Relaxed structures from a DFT study of interstitial Na at the intrinsic stacking fault on (111) in AlN (F-43m)

They can include metastable forms, forms that only their symmetry keeps from distorting, and reference structures, such as a clean host or a free molecule. Many lattices were held, and may come from another functional. Learned potentials proposed many of the starting structures, and made any amorphous part.

A periodic cell with the fault and a point defect at one site (132 Al, 132 N and 1 Na atoms, charge +1), relaxed in r2SCAN:
265
Lattice="9.2651 -5.3492 0 0 10.6984 0 0 0 27.6933" pbc="T T T"
Al 7.673 -2.663 0.012
Al 0.003 0.003 0.013
Al 6.172 0.002 0.013
Al 9.231 0.036 0.012
Al 7.768 2.686 0.012
Al 3.087 5.345 0.013
Al 6.21 5.385 0.012
Al 1.53 7.977 0.012
Al 4.645 7.977 0.012
Na 3.088 1.784 0.659
N 7.718 -2.672 1.903
N 0 0.001 1.907
N 3.088 -0.004 1.912
N 6.176 0.001 1.907
N 9.261 0.002 1.903
N 1.54 2.677 1.912
N 4.636 2.677 1.912
N 7.723 2.678 1.903
N 3.088 5.349 1.907
N 6.18 5.351 1.903
N 1.544 8.021 1.903
N 4.631 8.021 1.903
Al 6.176 -3.565 2.547
Al 9.255 -3.569 2.549
Al 4.64 -0.898 2.549
Al 7.719 -0.89 2.545
Al 6.186 1.78 2.549
Al 1.542 4.468 2.549
Al 4.634 4.468 2.549
Al 7.722 4.459 2.545
Al -0.001 7.133 2.547
Al 3.088 7.131 2.545
Al 1.536 9.801 2.549
Al 3.088 1.783 2.784
N 6.177 -3.566 4.433
N 1.542 -0.887 4.44
N 4.634 -0.887 4.44
N 7.724 -0.893 4.433
N 0.003 1.78 4.44
N 6.174 1.78 4.44
N 1.549 4.457 4.44
N 4.628 4.457 4.44
N 7.718 4.456 4.433
N 0 7.133 4.433
N 3.088 7.136 4.433
N 3.088 1.784 4.574
Al 3.088 -1.781 5.074
Al 6.181 -1.784 5.073
Al 1.517 0.876 5.124
Al 4.66 0.876 5.124
Al 7.724 0.889 5.073
Al 0.001 3.566 5.074
Al 3.088 3.599 5.124
Al 6.175 3.566 5.074
Al 9.26 3.565 5.073
Al 1.545 6.246 5.073
Al 4.631 6.246 5.073
Al 7.717 6.238 5.073
N 3.088 -1.779 6.96
N 6.18 -1.783 6.959
N 1.536 0.887 6.993
N 4.641 0.887 6.993
N 7.723 0.889 6.959
N 0.003 3.565 6.96
N 3.089 3.576 6.993
N 6.174 3.565 6.96
N 9.262 3.566 6.959
N 1.546 6.244 6.959
N 4.631 6.244 6.959
N 7.719 6.239 6.959
Al 4.634 -2.672 7.595
Al 7.723 -2.676 7.595
Al 3.089 -0.003 7.613
Al 6.187 -0.005 7.609
Al 1.542 2.676 7.613
Al 4.635 2.676 7.613
Al 7.719 2.673 7.595
Al 0.003 5.349 7.595
Al 6.174 5.349 7.595
Al 9.256 5.344 7.61
Al 3.089 5.361 7.609
Al 1.543 8.027 7.595
N 4.633 -2.673 9.482
N 7.723 -2.676 9.482
N 3.089 -0.001 9.495
N 6.182 -0.003 9.492
N 1.544 2.675 9.495
N 4.634 2.675 9.495
N 7.72 2.673 9.482
N 0.002 5.349 9.482
N 6.175 5.349 9.482
N 9.261 5.347 9.492
N 3.089 5.355 9.492
N 1.544 8.026 9.482
Al 6.177 -3.566 10.114
Al 9.264 -3.567 10.121
Al 4.635 -0.892 10.12
Al 7.725 -0.894 10.118
Al 3.089 1.783 10.124
Al 6.179 1.782 10.12
Al 1.545 4.46 10.121
Al 4.632 4.46 10.121
Al 7.717 4.455 10.118
Al 0 7.132 10.114
Al 3.089 7.137 10.118
Al 1.543 9.806 10.121
N 6.177 -3.566 12.002
N 1.544 -0.892 12.008
N 4.634 -0.892 12.007
N 7.723 -0.893 12.005
N 0 1.782 12.008
N 3.089 1.783 12.01
N 6.178 1.782 12.007
N 1.545 4.458 12.007
N 4.633 4.458 12.007
N 7.719 4.456 12.006
N 0 7.132 12.002
N 3.089 7.134 12.006
Al 3.089 -1.782 12.634
Al 6.178 -1.784 12.632
Al 1.544 0.891 12.635
Al 4.634 0.891 12.635
Al 7.722 0.891 12.632
Al 0.001 3.566 12.634
Al 3.089 3.567 12.635
Al 6.176 3.565 12.634
Al 1.545 6.242 12.632
Al 4.633 6.242 12.633
Al 7.72 6.24 12.633
Al -0.001 8.914 12.633
N 7.721 -4.458 14.513
N 3.089 -1.783 14.514
N 6.178 -1.784 14.513
N 1.544 0.891 14.515
N 4.633 0.891 14.515
N 7.722 0.891 14.513
N 0.001 3.566 14.514
N 3.089 3.566 14.515
N 6.177 3.566 14.514
N 1.544 6.241 14.513
N 4.633 6.241 14.513
N 0 8.915 14.513
Al 6.177 -3.567 15.128
Al 1.544 -0.892 15.128
Al 4.633 -0.892 15.127
Al 7.721 -0.892 15.127
Al 0 1.783 15.128
Al 3.089 1.783 15.127
Al 6.178 1.783 15.128
Al 1.544 4.458 15.128
Al 4.633 4.458 15.128
Al 7.721 4.457 15.128
Al 0 7.132 15.128
Al 3.089 7.132 15.128
N 6.177 -3.566 17.012
N 1.544 -0.892 17.011
N 4.633 -0.892 17.011
N 7.721 -0.892 17.011
N 0 1.783 17.011
N 3.088 1.783 17.01
N 6.177 1.783 17.011
N 1.544 4.458 17.011
N 4.633 4.458 17.011
N 7.721 4.458 17.012
N 0 7.132 17.011
N 3.088 7.132 17.011
Al 7.721 -4.458 17.621
Al 3.088 -1.784 17.621
Al 6.177 -1.783 17.621
Al 1.544 0.891 17.619
Al 4.632 0.892 17.619
Al 7.721 0.891 17.621
Al 0 3.566 17.621
Al 3.088 3.566 17.619
Al 6.177 3.566 17.621
Al 1.544 6.24 17.621
Al 4.633 6.241 17.621
Al 0 8.915 17.621
N 7.721 -4.457 19.518
N 3.088 -1.784 19.518
N 6.176 -1.783 19.518
N 1.545 0.892 19.515
N 4.631 0.892 19.514
N 7.72 0.892 19.518
N -0.001 3.566 19.518
N 3.088 3.565 19.515
N 6.177 3.566 19.518
N 1.544 6.24 19.518
N 4.632 6.24 19.518
N 0 8.915 19.518
Al 4.632 -2.675 20.134
Al 7.72 -2.674 20.134
Al 0.002 0.001 20.131
Al 3.088 0 20.131
Al 6.174 0.001 20.131
Al 1.544 2.674 20.132
Al 4.632 2.674 20.131
Al 7.721 2.675 20.135
Al -0.001 5.349 20.134
Al 3.088 5.347 20.131
Al 6.177 5.35 20.135
Al 1.544 8.023 20.135
N 7.719 -2.673 22.035
N 0.005 0.004 22.029
N 3.088 0.001 22.03
N 6.17 0.004 22.029
N 9.262 0 22.035
N 1.544 2.674 22.03
N 4.632 2.675 22.03
N 7.722 2.676 22.035
N 3.088 5.342 22.029
N 6.178 5.35 22.035
N 1.544 8.022 22.035
N 4.631 8.022 22.035
Al 1.546 -0.891 22.644
Al 4.63 -0.891 22.643
Al 7.711 -0.886 22.64
Al 0.001 1.785 22.644
Al 3.088 1.783 22.643
Al 6.175 1.785 22.643
Al 1.543 4.456 22.643
Al 4.633 4.456 22.644
Al 7.729 4.463 22.64
Al 3.088 7.122 22.64
Al 6.176 -3.566 22.652
Al -0.001 7.132 22.652
N 1.553 -0.894 24.549
N 4.622 -0.894 24.549
N 7.695 -0.877 24.539
N 0.002 1.793 24.549
N 3.088 1.783 24.546
N 6.174 1.793 24.549
N 1.536 4.451 24.549
N 4.639 4.451 24.549
N 7.745 4.472 24.539
N 3.087 7.104 24.539
N 6.176 -3.566 24.557
N -0.001 7.133 24.557
Al 9.233 -1.765 25.127
Al 6.207 3.584 25.127
Al 3.088 8.88 25.127
Al 7.727 -4.448 25.17
Al 6.164 -1.781 25.17
Al 1.545 0.892 25.158
Al 4.631 0.892 25.158
Al 7.713 0.901 25.17
Al 3.088 3.565 25.158
Al 1.539 6.23 25.17
Al 4.636 6.23 25.17
Al 0.011 8.917 25.17
N 9.156 -1.72 27.029
N 6.284 3.629 27.029
N 3.087 8.791 27.029
N 7.74 -4.433 27.073
N 6.145 -1.778 27.073
N 1.548 0.894 27.07
N 4.628 0.895 27.07
N 7.701 0.916 27.073
N 3.088 3.562 27.07
N 1.532 6.212 27.073
N 4.643 6.212 27.073
N 0.03 8.921 27.073
Al 3.088 -0.216 27.618
Al 1.356 2.783 27.617
Al 4.82 2.783 27.618

A periodic cell with the fault and a point defect at one site (132 Al, 132 N and 1 Na atoms, charge +1), relaxed in r2SCAN:
265
Lattice="9.2651 -5.3492 0 0 10.6984 0 0 0 27.6933" pbc="T T T"
Al 7.709 -2.668 0.003
Al 6.196 -0.002 0.008
Al 9.257 0.018 0.008
Al 4.643 2.681 0.003
Al 7.708 2.659 0.008
Al 6.156 5.347 0.008
Al 3.095 5.368 0.008
Al 1.544 8.01 0.003
Al 4.644 8.008 0.008
Na 1.544 0.891 1.269
N 7.687 -2.655 1.906
N 3.152 -0.038 1.939
N 6.184 0.003 1.906
N 9.258 0.005 1.906
N 1.544 2.748 1.939
N 4.665 2.694 1.906
N 7.72 2.666 1.905
N 9.2 5.312 1.939
N 3.095 5.354 1.906
N 6.169 5.352 1.905
N 1.544 7.985 1.906
N 4.633 8.015 1.906
Al 7.718 -0.874 2.547
Al 6.192 1.776 2.547
Al 9.251 1.772 2.547
Al 4.635 4.475 2.547
Al 3.102 7.121 2.547
Al 6.16 7.126 2.547
Al 9.155 -3.503 2.64
Al 4.672 -0.915 2.562
Al 3.197 1.847 2.64
Al 7.68 4.434 2.562
Al 1.544 4.504 2.562
Al 1.544 9.68 2.64
N 7.725 -0.892 4.437
N 6.175 1.779 4.437
N 9.263 1.787 4.437
N 4.628 4.457 4.437
N 3.091 7.136 4.437
N 6.179 7.128 4.437
N 9.255 -3.56 4.483
N 4.643 -0.898 4.451
N 3.099 1.789 4.483
N 1.544 4.47 4.451
N 7.71 4.451 4.451
N 1.544 9.795 4.483
Al 3.105 -1.791 5.098
Al 6.187 -1.789 5.082
Al 1.544 0.891 5.097
Al 4.647 0.88 5.098
Al 7.721 0.891 5.077
Al 0.002 3.584 5.098
Al 3.086 3.584 5.098
Al 6.167 3.56 5.082
Al 9.248 3.558 5.098
Al 4.633 6.24 5.077
Al 7.706 6.23 5.098
Al 1.544 6.252 5.082
N 3.093 -1.784 6.976
N 6.182 -1.786 6.966
N 1.545 0.891 6.975
N 4.636 0.888 6.976
N 7.721 0.892 6.963
N 0.002 3.57 6.976
N 3.087 3.57 6.976
N 6.172 3.563 6.966
N 9.261 3.565 6.976
N 1.545 6.247 6.967
N 4.633 6.241 6.963
N 7.718 6.237 6.976
Al 4.638 -2.676 7.605
Al 7.723 -2.676 7.607
Al 3.09 -0.001 7.61
Al 6.181 -0.004 7.605
Al 1.545 2.676 7.61
Al 4.631 2.673 7.607
Al 7.716 2.673 7.605
Al 6.173 5.346 7.605
Al 9.264 5.348 7.61
Al 0.001 5.354 7.605
Al 3.088 5.354 7.605
Al 1.545 8.026 7.607
N 4.635 -2.675 9.489
N 7.723 -2.675 9.491
N 0 0 9.493
N 3.089 0 9.493
N 6.179 -0.001 9.489
N 1.545 2.675 9.493
N 4.632 2.674 9.491
N 7.719 2.674 9.489
N 6.175 5.348 9.489
N 0.001 5.352 9.489
N 3.089 5.352 9.489
N 1.545 8.026 9.491
Al 6.178 -3.567 10.121
Al 1.545 -0.891 10.124
Al 4.635 -0.892 10.121
Al 7.723 -0.891 10.121
Al 0.001 1.783 10.124
Al 3.089 1.783 10.124
Al 6.176 1.782 10.121
Al 1.545 4.46 10.121
Al 4.632 4.458 10.121
Al 7.72 4.457 10.121
Al 0 7.134 10.121
Al 3.09 7.134 10.121
N 6.178 -3.566 12.007
N 1.545 -0.891 12.009
N 4.634 -0.891 12.007
N 7.722 -0.891 12.007
N 0.001 1.784 12.009
N 3.089 1.784 12.009
N 6.177 1.783 12.007
N 1.545 4.459 12.007
N 4.633 4.459 12.007
N 7.721 4.458 12.007
N 0 7.134 12.007
N 3.089 7.134 12.007
Al 7.721 -4.457 12.635
Al 3.089 -1.782 12.635
Al 6.178 -1.783 12.635
Al 1.545 0.892 12.636
Al 4.633 0.892 12.635
Al 7.722 0.892 12.635
Al 0.001 3.567 12.635
Al 3.089 3.567 12.635
Al 6.177 3.567 12.635
Al 1.545 6.242 12.635
Al 4.633 6.242 12.635
Al 0 8.916 12.635
N 7.721 -4.456 14.514
N 3.089 -1.782 14.514
N 6.177 -1.782 14.514
N 1.545 0.893 14.515
N 4.633 0.893 14.514
N 7.721 0.893 14.514
N 0.001 3.568 14.514
N 3.089 3.568 14.514
N 6.177 3.567 14.514
N 1.545 6.242 14.514
N 4.633 6.242 14.514
N 0 8.917 14.514
Al 6.177 -3.565 15.128
Al 1.545 -0.89 15.128
Al 4.633 -0.89 15.128
Al 7.721 -0.89 15.128
Al 0 1.784 15.128
Al 3.089 1.784 15.128
Al 6.177 1.784 15.128
Al 1.545 4.459 15.128
Al 4.633 4.459 15.128
Al 7.721 4.459 15.128
Al 0 7.133 15.128
Al 3.089 7.133 15.128
N 6.177 -3.564 17.011
N 1.544 -0.89 17.01
N 4.633 -0.89 17.01
N 7.721 -0.89 17.011
N 0 1.785 17.01
N 3.089 1.785 17.01
N 6.177 1.785 17.011
N 1.544 4.459 17.01
N 4.633 4.459 17.011
N 7.721 4.459 17.01
N 0 7.133 17.011
N 3.089 7.133 17.011
Al 7.721 -4.456 17.62
Al 3.088 -1.782 17.62
Al 6.176 -1.781 17.62
Al 1.544 0.893 17.619
Al 4.633 0.893 17.62
Al 7.721 0.893 17.621
Al 0 3.568 17.62
Al 3.089 3.567 17.62
Al 6.178 3.568 17.62
Al 1.544 6.241 17.62
Al 4.633 6.242 17.621
Al 0 8.917 17.62
N 7.721 -4.455 19.515
N 3.087 -1.782 19.515
N 6.175 -1.781 19.515
N 1.544 0.893 19.514
N 4.632 0.894 19.515
N 7.721 0.893 19.517
N -0.001 3.567 19.515
N 3.089 3.567 19.515
N 6.178 3.568 19.515
N 1.544 6.24 19.515
N 4.632 6.242 19.517
N 0.001 8.917 19.515
Al 4.631 -2.673 20.132
Al 7.719 -2.672 20.13
Al 0 0.001 20.13
Al 3.088 0.001 20.13
Al 6.175 0.002 20.132
Al 1.544 2.676 20.13
Al 4.634 2.677 20.13
Al 7.722 2.677 20.132
Al 0 5.349 20.132
Al 3.088 5.349 20.132
Al 6.178 5.352 20.132
Al 1.544 8.023 20.13
N 4.628 -2.672 22.03
N 7.716 -2.671 22.027
N 0 0.001 22.027
N 3.087 0.001 22.027
N 6.173 0.004 22.03
N 9.264 -0.003 22.03
N 1.544 2.675 22.027
N 4.636 2.678 22.027
N 7.724 2.677 22.03
N 3.089 5.346 22.03
N 6.179 5.353 22.03
N 1.544 8.02 22.027
Al 6.172 -3.561 22.643
Al 9.26 -3.563 22.634
Al 4.63 -0.889 22.643
Al 7.715 -0.889 22.643
Al 3.092 1.787 22.634
Al 6.18 1.788 22.643
Al 1.544 4.457 22.643
Al 4.637 4.46 22.643
Al 7.722 4.46 22.643
Al 0.001 7.128 22.643
Al 3.087 7.128 22.643
Al 1.544 9.803 22.634
N 6.167 -3.558 24.544
N 9.256 -3.561 24.534
N 4.627 -0.888 24.548
N 7.709 -0.887 24.544
N 3.096 1.789 24.534
N 6.185 1.791 24.544
N 1.543 4.452 24.548
N 4.643 4.462 24.544
N 7.725 4.461 24.548
N 0.001 7.122 24.544
N 3.085 7.122 24.544
N 1.543 9.797 24.534
Al 7.708 -4.448 25.143
Al 9.251 -1.776 25.143
Al 1.543 0.892 25.112
Al 4.644 0.901 25.143
Al 3.102 3.573 25.143
Al 0.001 8.901 25.143
Al 3.086 8.901 25.143
Al 6.17 -1.779 25.167
Al 7.72 0.892 25.166
Al 6.182 3.57 25.168
Al 1.543 6.234 25.167
Al 4.632 6.241 25.166
N 1.543 0.892 26.988
N 6.17 -1.78 27.073
N 9.236 -1.757 27.051
N 4.668 0.903 27.051
N 7.72 0.892 27.069
N 9.256 3.529 27.051
N 3.116 3.592 27.051
N 6.181 3.569 27.073
N 1.543 6.234 27.073
N 4.632 6.241 27.069
N 7.684 6.252 27.051
N 3.096 8.878 27.051
Al 3.2 -0.065 27.601
Al 1.544 2.803 27.6
Al 9.153 5.285 27.601

A periodic cell with the fault and a point defect at one site (132 Al, 132 N and 1 Na atoms, charge +1), relaxed in r2SCAN:
265
Lattice="9.2651 -5.3492 0 0 10.6984 0 0 0 27.6933" pbc="T T T"
Al 4.631 -2.674 0.012
Al 7.72 -2.674 0.012
Al 0 0 0.011
Al 3.088 0.001 0.012
Al 6.176 0 0.013
Al 1.544 2.675 0.012
Al 4.633 2.676 0.012
Al 7.721 2.675 0.012
Al 0 5.348 0.012
Al 3.088 5.35 0.013
Al 6.176 5.35 0.012
Al 1.543 8.024 0.012
N 4.63 -2.673 1.907
N 7.72 -2.674 1.906
N 0 0.001 1.905
N 3.088 0.002 1.906
N 6.177 0.001 1.909
N 1.545 2.675 1.906
N 4.635 2.677 1.907
N 7.722 2.675 1.906
N 0 5.348 1.907
N 3.088 5.35 1.909
N 6.177 5.351 1.906
N 1.543 8.024 1.906
Al 6.175 -3.564 2.521
Al 1.544 -0.891 2.52
Al 4.631 -0.89 2.524
Al 7.72 -0.892 2.525
Al 0 1.784 2.52
Al 3.09 1.785 2.521
Al 6.178 1.784 2.524
Al 1.544 4.457 2.524
Al 4.634 4.46 2.524
Al 7.721 4.458 2.52
Al 0 7.131 2.521
Al 3.087 7.134 2.524
N 6.172 -3.562 4.419
N 1.544 -0.89 4.418
N 4.63 -0.887 4.423
N 7.72 -0.895 4.423
N 0 1.784 4.418
N 3.093 1.787 4.419
N 6.181 1.786 4.423
N 1.545 4.455 4.423
N 4.636 4.462 4.423
N 7.722 4.459 4.418
N 0 7.128 4.419
N 3.084 7.135 4.423
Al 7.717 -4.454 5.025
Al 3.086 -1.781 5.037
Al 6.172 -1.78 5.036
Al 1.549 0.895 5.025
Al 4.637 0.897 5.036
Al 7.722 0.887 5.036
Al 0 3.565 5.037
Al 3.094 3.569 5.036
Al 6.179 3.569 5.037
Al 1.543 6.236 5.036
Al 4.629 6.246 5.036
Al 0 8.911 5.025
N 7.712 -4.451 6.925
N 3.083 -1.778 6.941
N 6.166 -1.778 6.936
N 1.554 0.898 6.925
N 4.642 0.901 6.936
N 7.724 0.882 6.936
N 0 3.561 6.941
N 3.1 3.571 6.936
N 6.183 3.571 6.941
N 1.542 6.231 6.936
N 4.624 6.25 6.936
N 0 8.906 6.925
Al 7.707 -2.667 7.536
Al 0 0.001 7.501
Al 3.101 0.011 7.536
Al 1.559 2.682 7.536
Al 7.723 2.661 7.536
Al 6.165 5.36 7.536
Al 1.543 8.01 7.536
Al 4.626 -2.669 7.56
Al 6.177 0.001 7.558
Al 4.64 2.68 7.56
Al 0 5.343 7.56
Al 3.089 5.351 7.558
N 7.693 -2.647 9.442
N 0 0.001 9.375
N 3.126 0.013 9.442
N 7.713 2.638 9.442
N 1.573 2.702 9.442
N 6.141 5.363 9.442
N 1.553 7.987 9.442
N 4.627 -2.67 9.464
N 6.177 0.001 9.46
N 4.639 2.68 9.464
N 0.001 5.344 9.464
N 3.089 5.351 9.46
Al 1.657 -0.955 9.989
Al 0.001 1.914 9.99
Al 7.61 4.395 9.989
Al 6.165 -3.558 10.086
Al 4.653 -0.892 10.092
Al 7.713 -0.872 10.092
Al 3.101 1.791 10.086
Al 6.166 1.768 10.092
Al 1.553 4.477 10.092
Al 4.613 4.457 10.092
Al 0.001 7.12 10.086
Al 3.101 7.117 10.092
Na 0 0.001 11.348
N 6.143 -3.545 11.987
N 1.608 -0.927 12.018
N 4.64 -0.886 11.988
N 7.714 -0.887 11.988
N 3.123 1.804 11.987
N 6.178 1.776 11.988
N 0 1.857 12.017
N 7.658 4.422 12.018
N 1.552 4.463 11.988
N 4.626 4.463 11.988
N 0 7.094 11.987
N 3.088 7.125 11.988
Al 3.128 -1.805 12.641
Al 6.173 -1.765 12.63
Al 4.65 0.888 12.63
Al 7.709 0.88 12.63
Al 6.138 3.544 12.641
Al 0 3.613 12.641
Al 3.093 3.584 12.63
Al 1.557 6.23 12.63
Al 4.616 6.237 12.63
Al 7.611 -4.393 12.718
Al 1.655 0.956 12.718
Al 0 8.789 12.718
N 3.096 -1.787 14.519
N 6.177 -1.782 14.511
N 4.633 0.892 14.511
N 7.721 0.892 14.511
N 0 3.575 14.519
N 3.088 3.567 14.511
N 6.169 3.562 14.519
N 1.545 6.241 14.511
N 4.633 6.241 14.511
N 7.71 -4.45 14.553
N 1.556 0.899 14.553
N 0 8.903 14.554
Al 4.635 -0.889 15.146
Al 7.718 -0.89 15.146
Al 6.177 1.78 15.146
Al 1.547 4.459 15.146
Al 4.63 4.46 15.146
Al 3.088 7.13 15.147
Al 6.158 -3.555 15.167
Al 1.556 -0.898 15.157
Al 0 1.797 15.157
Al 3.108 1.795 15.167
Al 7.709 4.452 15.157
Al 0 7.111 15.167
N 6.171 -3.563 17.033
N 1.546 -0.892 17.027
N 4.633 -0.89 17.022
N 7.719 -0.892 17.022
N 0 1.785 17.027
N 3.094 1.786 17.033
N 6.178 1.782 17.022
N 1.546 4.458 17.022
N 4.632 4.459 17.022
N 7.719 4.457 17.027
N 0 7.126 17.033
N 3.087 7.131 17.022
Al 7.719 -4.457 17.652
Al 3.09 -1.784 17.65
Al 6.176 -1.78 17.655
Al 1.546 0.892 17.652
Al 4.636 0.891 17.655
Al 7.719 0.889 17.655
Al 0 3.569 17.65
Al 3.089 3.57 17.655
Al 6.175 3.565 17.65
Al 1.546 6.238 17.655
Al 4.629 6.24 17.655
Al 0 8.914 17.652
N 7.72 -4.458 19.535
N 3.089 -1.784 19.535
N 6.176 -1.782 19.538
N 1.544 0.891 19.536
N 4.633 0.891 19.538
N 7.72 0.891 19.538
N 0 3.567 19.535
N 3.088 3.567 19.538
N 6.176 3.565 19.535
N 1.545 6.24 19.538
N 4.631 6.24 19.538
N 0 8.915 19.535
Al 4.632 -2.675 20.169
Al 7.721 -2.675 20.168
Al 0 0 20.168
Al 3.088 -0.001 20.168
Al 6.176 0 20.172
Al 1.544 2.675 20.168
Al 4.632 2.674 20.169
Al 7.72 2.674 20.168
Al 0 5.349 20.169
Al 3.088 5.349 20.172
Al 6.176 5.349 20.168
Al 1.544 8.024 20.168
N 4.632 -2.675 22.055
N 7.72 -2.675 22.054
N -0.001 0 22.054
N 3.088 0 22.054
N 6.176 0 22.057
N 1.544 2.674 22.054
N 4.632 2.674 22.055
N 7.72 2.674 22.054
N -0.001 5.349 22.055
N 3.088 5.349 22.057
N 6.176 5.349 22.054
N 1.544 8.024 22.054
Al 6.176 -3.566 22.683
Al 1.543 -0.892 22.682
Al 4.632 -0.892 22.684
Al 7.72 -0.892 22.684
Al -0.001 1.783 22.682
Al 3.088 1.783 22.683
Al 6.176 1.783 22.684
Al 1.544 4.457 22.684
Al 4.632 4.457 22.684
Al 7.72 4.457 22.682
Al -0.001 7.132 22.683
Al 3.088 7.132 22.684
N 6.176 -3.566 24.571
N 1.543 -0.892 24.571
N 4.632 -0.892 24.572
N 7.72 -0.892 24.572
N -0.001 1.783 24.571
N 3.088 1.783 24.571
N 6.176 1.783 24.572
N 1.544 4.457 24.572
N 4.632 4.458 24.572
N 7.721 4.458 24.571
N -0.001 7.132 24.571
N 3.088 7.132 24.572
Al 7.72 -4.458 25.194
Al 3.087 -1.783 25.195
Al 6.176 -1.783 25.195
Al 1.544 0.891 25.194
Al 4.632 0.892 25.195
Al 7.721 0.891 25.195
Al -0.001 3.566 25.195
Al 3.088 3.566 25.195
Al 6.177 3.566 25.195
Al 1.544 6.24 25.195
Al 4.632 6.241 25.195
Al -0.001 8.915 25.194
N 7.72 -4.457 27.085
N 3.087 -1.782 27.086
N 6.176 -1.783 27.086
N 1.544 0.892 27.085
N 4.633 0.892 27.086
N 7.721 0.891 27.086
N 0 3.566 27.086
N 3.089 3.567 27.086
N 6.177 3.567 27.086
N 1.544 6.241 27.086
N 4.632 6.241 27.086
N 0 8.916 27.085
